First-principles data

[r2SCAN ΔSCF on r2SCAN+rVV10 geometries] OH-terminated α-cristobalite SiO2(101) bearing 4.9 single Si–OH groups per square nanometer, C atom (in a molecule with no bond to the surface; bonded to 3 H and N; one of 4 alike) of intact adsorbed SiMe2(NMe2)2, coverage 0.61 per nm² (remark: its lab check passed, but had no case like this): C 1s BE (vs. E_vac of the adsorbate-free surface, one-point calibration to experiment) = 291.12 eV
[LAK on r2SCAN geometries] low-density amorphous InGaZnO4 (4.75 g/cm³), Zn atom (bonded to 5 O at 1.91 to 2.35 Å), defect-free, quenched sample 8 (remark: such values missed their lab check; a learned potential made the glass): ⁶⁷Zn quadrupole coupling C_Q (eQV_zz/h) = -33.5 MHz
[r2SCAN ΔSCF on HSE06 geometries] all-amorphous Al2O3-on-SiO2 stack, O atom (bonded to 1 Si at 1.63 Å and 2 Al at 1.87 to 1.88 Å; 2.5 Å from the defect's centre; 1.1 Å into the amorphous Al2O3 from the interface) at an O vacancy with added F (charge +1; 0.3 Å into the amorphous Al2O3 from the interface) in a stack (remark: atoms' shifts narrowly missed their lab check; one small model of the interface; includes a wider rearrangement of the stack): O 1s core-electron binding energy shift (ΔCEBE), zeroed at the interior average of the amorphous Al2O3 film without the defect = 1.94 eV
[PBEsol on r2SCAN geometries] WC (P-6m2), Mg_W defect, rich limits set by the pure elements or spontaneous vacancies, ignoring other compounds (remark: not checked against measurements; may not be converged with the cell's size): Mg impurity formation energy in the W-rich limit, referenced to bulk Mg = 4.22 eV, Mg impurity formation energy in the C-rich limit, referenced to bulk Mg = 3.73 eV